Computed values

Crystal	Symmetry	System	Theory	Remark	Result
AuGaS2	P42/m	-	r²SCAN	-	electron effective mass 1.08 m_e
L12 PtNi₃	-	spins ferromagnetic	r²SCAN	-	density of states within about 0.4 eV of the Fermi level 1.161 states/eV per atom; spin polarisation near the Fermi level -70.89 %; largest spin moment on one atom 0.852 μB
HgPb₄Se₅	R3̄m, no. 166	-	GGA-PBEsol	doubtful: the gap is so narrow that the bands may be inverted	electron effective mass 0.12 m_e
CsCd₄N₂As	P4/mmm, no. 123	-	DFT-LDA	-	calculated band gap 0.00 eV
MgGeTl₂In₂O₈	Cm, no. 8	-	HSE	-	formation energy -1.38 eV/atom
MgHg2S2Se	Cmc21	-	HSE	-	formation energy -0.65 eV/atom
Co3Ni3Sn2	R3m	-	BEEF-vdW	doubtful: the average over energy may be far from the value at the Fermi level itself, and can even change the other way	density of states within about 0.2 eV of the Fermi level 1.299 states/eV per atom
PdIn2F5	P4/mmm	-	vdW-DF-cx	doubtful: it includes the strain energy of another functional's geometry	formation energy -1.57 eV/atom
PdPtAgZn	I4/mmm	-	HSE	-	volume 15.2 Å³/atom
In₄Cd₃	R3̄m, no. 166	at 1.5 GPa	GGA-PBEsol	-	volume 23.3 Å³/atom
BaRh₃Cu₂	P6/mmm, no. 191	-	GGA-PBEsol	-	bulk modulus 138 GPa
MgCd₅SeTe₅	P3m1, no. 156	-	r²SCAN	-	formation energy -0.68 eV/atom